Calculated properties

| compound | symmetry | functional | result |
|---|---|---|---|
| Ag1 Bi1 Pt1 Te3 | Pnma | r²SCAN+rVV10 | average volume of silver atoms by Bader partitioning 21.0 Å³; average volume of bismuth atoms by Bader partitioning 26.7 Å³; average volume of platinum atoms by Bader partitioning 22.7 Å³; average volume of tellurium atoms by Bader partitioning 31.0 Å³ |
| Fe4 Ga1 Ta1 | F-43m | r²SCAN | Ta 5d orbital occupancy per atom 4.1; occupied Ta 5d band center relative to the Fermi level -2.78 eV; Fe 3d orbital occupancy per atom 6.8; occupied Fe 3d band center relative to the Fermi level -2.57 eV; Ga 4s orbital occupancy per atom 1.2; occupied Ga 4s band center relative to the Fermi level -7.61 eV |
| Mn1 Ni1 Pd1 S4 | Imma | r²SCAN | average volume of nickel atoms by Bader partitioning 9.6 Å³; average volume of manganese atoms by Bader partitioning 9.2 Å³; average volume of palladium atoms by Bader partitioning 19.3 Å³; average volume of sulfur atoms by Bader partitioning 19.6 Å³ |
| Ag1 As1 Ba1 | P63/mmc | r²SCAN+rVV10 shifted to the HSE06 gap | static refractive index n(0) 3.42; high-frequency dielectric constant ε∞ 11.7; n(589 nm) 4.25; Δn (long-wavelength limit) 0.718; birefringence at a wavelength of 589 nm 0.944; lowest photon energy with direct absorption coefficient α_dir ≥ 1 μm⁻¹ 0.72 eV |